amorphous In-Ga-Zn oxide (In:Ga:Zn = 3:1:1), O atom (neighbours Ga at 1.85 Å (which has 4 O), Ga at 1.87 Å (4 O), In at 2.12 Å (5 O); 2.42 Å from the defect) at an O vacancy (charge +2; the missing O was bonded to 2 In and 1 Ga; nearest metals Ga at 2.1 Å, In at 2.2 Å, In at 2.3 Å, In at 3.2 Å and Zn at 3.3 Å), 1 eV broadening, energy scale calibrated to ZnO's measured peak | r²SCAN with a full core hole (remark: not checked against measurements; a learned potential made the glass; includes a lasting rearrangement of the glass) | O K-edge peak absorption cross section (single peak) 1.12 Mb
(101)-oriented α-cristobalite SiO2 with surface concentrations of 2.4 × 10¹⁴ OSi(CH3)3/cm² and 2.4 × 10¹⁴ OH/cm², C atom (in a molecule with no bond to the surface; bonded to 2 H and 2 C; one of 2 alike) of intact adsorbed BuOH, surface coverage 0.61 nm⁻² | r²SCAN+rVV10 (remark: one of several forms of this termination) | length of the C–H bond 1.09 Å | min. C-C bond distance 1.52 Å | upper end of the C–C bond-length range 1.53 Å | vertical position with respect to the top non-H surface atom prior to adsorption -0.1 Å
orthorhombic hafnium oxide in No. 29, (F_O + Al_Hf) complex, charge +1, spin 1/2, on the O site with 3 Hf at a mean 2.10 Å, about C1 symmetry, nucleus: Hf with 7 O at 2.01 to 2.55 Å, 2.55 Å from the atom with the most spin | DD-PBE0 on HSE06 geometries (remark: a lower, rearranged state exists; the electron may be partly the host's own; the isotropic part lacks core polarization) | Hf-177 isotropic HFCC -5.25 MHz | axial part (A∥ − A_iso)/2 of the ¹⁷⁷Hf hyperfine tensor 0.86 MHz
surface-fluorinated monoclinic HfO2(-111) (F coverage: 18.3 atoms/nm²), reaction Hf(NH2)2* + F* + NH3(g) → Hf(NH2)3* + HF(g) at a top Hf atom (originally bonded to 6 F; already out on the surface, 6.3 Å from its lattice site), reconstructed surface, 1.31 nm² cell | HSE06-D3(BJ)//r²SCAN+rVV10 (remark: not checked against measurements; the surface has many rebuilt forms, and lower ones may exist; the surface is metastable, as it has a lower form) | ΔE of ligand uptake 0.54 eV
the gas-phase abstraction GeH4 + NH2 → GeH3 + NH3 | PW6B95-D3(BJ)//ωB97X-D3(BJ) | ΔH of reaction at 298 K -89.4 kJ/mol
gas-phase protolysis Sc(acac)3 + HI → Sc(acac)2I + Hacac, Hacac: acetylacetone (enol), acac: acetylacetonate | PBE0-D3(BJ)//ωB97X-D3(BJ) (remark: the same calculation in ωB97M-V missed its lab check on activation energies) | enthalpy of the singlet transition state for step 2 of 2 relative to the separated reactants at 298 K -7.3 kJ/mol
the reaction CH3C(CH2)OH* → CH3C(CH)OH* + H* on Al-terminated NiAl(100) | rev-vdW-DF2 (remark: not checked against measurements) | surface reaction energy ΔE, each adsorbate in its own cell 0.45 eV
WO(C6H6)(a) → WO(a) + C6H6(a) on the tungsten (110) surface | RPBE//rev-vdW-DF2 (remark: this method puts whole depositions too far uphill; an adsorbate's ring lies on the surface, and has nearly left its metal) | surface reaction energy ΔE, each adsorbate in its own cell 0.39 eV
amorphous In-Ga oxide (In:Ga = 1:5), O atom (bonded to 1 In and 2 Ga; 2.71 Å from the defect) at interstitial H (charge -1; as a hydroxyl; nearest metals Ga at 2.6 Å, Ga at 2.6 Å, Ga at 2.8 Å, Ga at 2.8 Å and In at 3.0 Å) | HSE06 on r²SCAN geometries (remark: such values missed their lab check; a learned potential made the glass; the structure isn't a minimum in HSE06; metals trap two of the electrons, and in HSE06 such forms are almost never as stable as charge +1; includes a lasting rearrangement of the glass) | ¹⁷O C_Q -4.76 MHz
P/Ir(211) (stepped surface), phosphorus coverage of 1.4 nm⁻², most stable position | r²SCAN+rVV10 on rescaled rev-vdW-DF2 geometries (remark: the same calculation in rev-vdW-DF2 missed its lab check on pure metals) | binding energy of P to the surface with respect to gaseous PH3 minus 3/2 H2 (negative when exothermic) -2.87 eV
amorphous In-Ga-Zn oxide (In:Ga:Zn = 2:1:2), Zn atom (bonded to 4 O; 2.38 Å from the defect) at two interstitial H from a split H2 (charge 0; as one H on metal and a hydroxyl; the metals nearest to either H are In at 1.9 Å, Zn at 2.4 Å, Zn at 2.4 Å, Zn at 2.5 Å and Zn at 2.5 Å) | r2SCAN (remark: not checked against measurements; a learned potential made the glass; with the core hole its sign may differ) | Zn 1s XPS binding energy shift (initial-state approximation) referenced to the mean of all Zn sites in the defect-free film 0.38 eV | Zn 1s BE shift (initial state only, same atom, defective minus pristine) 0.25 eV
unmodified silver (111), ordered monolayer of the phosphonic acid C18H39O3P (R-PO(OH)2 → RPO3* + H2, R = octadecyl), 3.97 molecules/nm², 2 per cell | rev-vdW-DF2 (remark: this kind of calculation missed its lab check) | ML thickness (top atom of uncoated substrate to top atom of film, leaving out H) 18.9 Å
bare zinc-blende ZnS(110), C atom (bonded to 3 H and C; one of 2 alike) of intact adsorbed acetylacetone (enol), surface coverage 0.82 nm⁻² | r²SCAN ΔSCF on r²SCAN+rVV10 geometries (remark: its lab check passed, but had no case like this) | C 1s BE (vs. E_vac of the adsorbate-free surface, one-point calibration to experiment) 291.15 eV
the fourth transition state in the aqueous cleavage of the Si-O bond of Si(OSiH3)F2-OSiH3 (a cluster model of SiO2) by F⁻, 4 further explicit waters, etchant at 1 mol/L, associative path; at this point: Si-O breaks | B3LYP-D4/C-PCM | internuclear distance of the scissile Si–O bond to the leaving group 2.486 Å | imaginary frequency (absolute value) 48 cm-1
α-bismuth telluride, Br_Te defect, 3a site, CN = 6 (Bi), d_avg = 3.27 Å | DD-RSH-CAM (remark: this method missed its lab check) | highest stable charge state 1 e | lowest stable net charge 0.00 e
single nitrogen vacancy near the interface of fully strained Al0.5Ga0.5N on (0001)-oriented GaN, 6.1 Å into the GaN from interface 2 (N-face (000-1) GaN against Al0.5Ga0.5N), site bonded to 4 Ga | HSE06 (remark: one site in one model; shallow levels aren't counted) | equilibrium charge state with EF = E_VBM of GaN 3 e | thermodynamically stable charge state at EF = E_CBM in GaN -1 e
polar Pca2₁ ZrO2 with cation-site Al and anion-site Cl fractions of 6.25% and 3.12% respectively, relaxed lattice parameters and positions (zero stress), one Zr30Al2O62Cl2 SQS, no configurational averaging | PBEsol (remark: not checked against measurements) | computed energy gap (counting any defect levels) 3.79 eV
dissociation of adsorbed SiHCl3 into adsorbed SiCl3 and adsorbed H on the Si-terminated (011) surface of PtSi (b < a < c setting) precovered with 6.3 Cl per nm², 1.58 nm² of surface per periodic cell | harmonic transition-state theory on optB88-vdW//rev-vdW-DF2 (remark: the same calculation in rev-vdW-DF2 missed its lab check on clean surfaces' barriers; the surface itself rearranges; may be too fast, as any rise to the separated fragments isn't counted) | 200 °C forward rate constant, log10(k/s⁻¹) -3.7 | 300 °C forward rate constant, log10(k/s⁻¹) -1.1 | 400 °C forward rate constant, log10(k/s⁻¹) 0.8 | log10 of the probability of reaction per impinging gas molecule at 300 °C, provided the layer does not block it -13.5
cubic magnesium oxide in No. 225, (Li_Mg + Ga_Mg) complex, minimum-energy configuration at every charge state | DD-r²SCAN (remark: the pair may not be bound; not checked against measurements) | lowest eigenvalue of the elastic dipole tensor in charge state -2, with the Fermi level at the VBM (positive for lattice expansion) 17.3 eV | intermediate principal component of the defect elastic dipole in charge state -2, Fermi energy at the valence-band maximum, positive for a defect that expands the host 18.4 eV | largest principal value of the elastic dipole tensor in charge state -2 with the Fermi level at the VBM (positive for lattice expansion) 18.9 eV
TiB2 in P6/mmm, F trapped at a vacancy of Ti | r2SCAN (remark: not checked against measurements) | common logarithm of the vacancy content per matrix atom that puts half of the F in F–vacancy complexes at 100 °C -42.6 | common logarithm of the vacancy content per matrix atom that puts half of the F in F–vacancy complexes at 400 °C -24.2 | common logarithm of the vacancy content per matrix atom that puts half of the F in F–vacancy complexes at 800 °C -15.7
Pd substituting for one Ti atom 1.0 Å beneath the Si-terminated (021) surface of C49-TiSi2, lattice parameters a < c < b | BEEF-vdW on rescaled rev-vdW-DF2 geometries (remark: the same calculation in rev-vdW-DF2 missed its lab check on pure metals; the real surface would probably be partly covered by its own adatoms) | substitution energy of Pd for Ti relative to bulk Pd and bulk Ti 1.15 eV | energy of segregation from the corresponding site 4.5 Å deep to this site (negative if favorable) -1.39 eV
Si dangling bond with three Si back-bonds in the near-interface region of Si(001) covered by HfO2, 0.7 Å into the Si from interface 2, the lower (001) face of Si against HfO2, total charge 0, reaction: Si-H + NH3 → Si-NH2 + H2 | r²SCAN+rVV10 (remark: one path at one site in one model; an end point may not be fully relaxed; more than one step, with one saddle converged; not checked against measurements) | forward activation energy 1.15 eV
amorphous In-Zn oxide (In:Zn = 1:1), O atom (bonded to 3 In; 3.87 Å from the defect) at an O vacancy holding two H (charge +2; as one H on metal and a hydroxyl; the missing O was bonded to 2 In and 2 Zn; nearest metals Zn at 1.9 Å, In at 2.1 Å, Zn at 2.6 Å, In at 3.0 Å and In at 3.6 Å) | r2SCAN (remark: not checked against measurements; a learned potential made the glass; without the cell's charged background, about 0.2 eV higher per unit of positive charge; with the core hole its sign may differ) | O 1s XPS binding energy shift (initial-state approximation) referenced to the mean of all O sites in the defect-free film 0.18 eV | O 1s BE shift (initial state only, same atom, defective minus pristine) -0.02 eV
non-crystalline In-Ga oxide of metal composition In:Ga = 1:1, Ga atom (bonded to 4 O; 3.83 Å from the defect) at an O vacancy (charge 0; the missing O was bonded to 3 Ga; nearest metals Ga at 1.5 Å, Ga at 1.6 Å, Ga at 2.4 Å, In at 3.4 Å and Ga at 3.4 Å) | r2SCAN (remark: such values missed their lab check; a learned potential made the glass) | ⁷¹Ga C_Q 13.5 MHz | electric field gradient asymmetry parameter 0.67